Calculated properties

| Compound | Case | Method | Remark | ¹¹⁵In quadrupolar coupling constant C_Q [MHz] | Asymmetry parameter η of the electric field gradient tensor |
|---|---|---|---|---|---|
| amorphous InGaZnO4 | In atom (bonded to 5 O; to 6 O without the defect; 2.43 Å from the defect) at an O vacancy (charge +2; the missing O was bonded to 2 In and 1 Zn; nearest metals Zn at 2.1 Å, In at 2.2 Å, In at 2.4 Å, Ga at 3.1 Å and Ga at 3.4 Å) | DFT (r2SCAN) | such values missed their lab check, which had only other elements; a learned potential made the glass | 222 | 0.81 |